First-principles data

r2SCAN+rVV10 gives wurtzite GaN with Be on 4.17% of the cation sites and Hf on 4.17% of the cation sites (stress-free, one quasi-random Ga44Be2Hf2N48 cell) a mean Z* of Ga normal to the c axis of 2.64 e, a mean Z*zz of Ga (z ∥ c) of 2.78 e, a mean Z* of Be normal to the c axis of 1.88 e, a mean Z*zz of Be (z ∥ c) of 1.95 e, a mean Z* of Hf normal to the c axis of 3.39 e and a mean Z*zz of Hf (z ∥ c) of 3.86 e.